crystal & space group & case & expt. & functional & remark & result \\
\hline
SnSi7Ge8 & P1 & As substituting for Ge (site 8 of 8), 1 in 16 & - & DFT-PBE & - & unit-cell parameter a 4.041 Å; b-axis length 6.935 Å; unit cell dimension c 13.86 Å; average distance from the dopant site to its 4 nearest neighbors 2.465 Å; lattice volume change on a per-atom basis 0.262 % \\
cubic Al$_{3}$InSb$_{4}$ & No. 215 & - & - & DFT-PBEsol & - & ΔH$_{f}$ -0.10 eV atom⁻¹ \\
4H-zinc sulfide & No. 186 & (10-10) facet, slab thickness = 6.7 Å & ZnS (phase not stated): ionisation energy = 7.5 eV (photothreshold) & DFT-PBE & - & ionization energy 5.95 eV \\
trigonal Zn$_{3}$S$_{2}$Se & No. 156 & - & - & PBEsol+D3 & - & calculated largest energy gap near the Fermi level 1.338 eV; calculated energy gap between occupied and unoccupied states 1.338 eV \\
monoclinic ZnSnAsP & No. 9 & (010) facet, slab thickness = 8.1 Å & - & DFT-r2SCAN & - & E$_{vac}$ − E$_{CBM}$ 4.42 eV \\
PtNi$_{3}$ & - & (111) film, ~8 Å thick, outermost Pt replaced by Fe & - & DFT-PBE & - & density of states N(E) averaged over approximately E$_{F}$ ± 0.2 eV 1.359 states/eV per atom; spin polarisation near the Fermi level -75.32 %; max. atomic spin moment m$_{s}$ 3.075 Bohr magnetons \\
orthorhombic CaHf$_{2}$O$_{5}$ & No. 63 & H replacing O (next to 2 Ca and 2 Hf), 1 in every 20 substituted & - & DFT (LDA) & - & calculated largest energy gap near the Fermi level 4.156 eV; calculated energy gap between occupied and unoccupied states 0.135 eV \\
cubic magnesium silicide & - & (110) facet, slab thickness = 11.2 Å & bulk Mg2Si (antifluorite, Fm-3m): band gap = 0.78 eV & DFT-HSE06 & - & calculated band gap 0.80 eV \\
Be2YTaSi2 & P-3m1 & (11-20) surface, 7.4 Å film & - & revPBE & - & density of states N(E) averaged over approximately E$_{F}$ ± 0.2 eV 0.494 states/eV per atom \\
β-silicon nitride & No. 176 & neutral N vacancy (site 2 of 2), 28 atoms/cell & - & DFT-r2SCAN & - & average outward movement of the atoms coordinating the defect site -0.099 Å; largest atomic shift in the host crystal 0.206 Å \\
trigonal In$_{4}$GaAlAs$_{6}$ & No. 156 & Si replacing In (site 3 of 4), 1 in every 12 substituted & - & rSCAN & doubtful: it includes the strain energy of another functional's geometry & substitutional energy 1.25 eV \\
Hf3Nb2C5 & R-3m & - & - & DFT-r2SCAN & - & unit-cell parameter a 3.231 Å; unit cell dimension c 39.64 Å \\
SnPtS$_{2}$TeSe & - & sheet & - & DFT-PBEsol & - & average nearest-neighbor distance ⟨d$_{NN}$⟩ 2.499 Å; thickness t measured between outermost atomic centres 3.618 Å; unit-cell parameter a 7.440 Å; b-axis length 12.80 Å; Se–neighbour distance averaged over the 3 closest atoms 2.626 Å; Te–neighbour distance averaged over the 3 closest atoms 2.805 Å \\
InGaAl2Sb4 & Cm, monoclinic & - & - & PET-MAD-S 1.6 (machine-learned potential) & - & bulk modulus 48 GPa \\
monoclinic Sc$_{3}$Al$_{2}$GaN$_{6}$ & No. 12 & - & - & DFT-HSE06 & - & calculated band gap 1.91 eV \\
tetragonal Fe$_{4}$Ni & No. 87 & - & - & DFT-PBEsol & - & density of states N(E) averaged over approximately E$_{F}$ ± 0.2 eV 1.039 states/eV per atom; spin polarisation near the Fermi level -35.35 %; max. atomic spin moment m$_{s}$ 2.474 Bohr magnetons \\